- C22H16N2O2 [P-1, No. 2]: r²SCAN+rVV10 computed band gap 1.28 eV
- KSb4F13 [I-4]: HSE06 computed band gap 6.11 eV
- AgMoO6P [P21/c, No. 14]: r2SCAN computed band gap 2.18 eV
- Zr2P3O12 [Pbcn, No. 60]: HSE06 computed band gap 0.00 eV
- Rh2CoHf [P4/mmm, No. 123]: r2SCAN computed band gap 0.00 eV
- InBiNa2Te4 [P2/m, No. 10]: HSE06 computed band gap 0.55 eV
- C12H12BrNO5 [P21]: HSE06 computed band gap 3.21 eV
- ZrLa3As4 [Cmmm, No. 65]: r²SCAN+rVV10 computed band gap 0.00 eV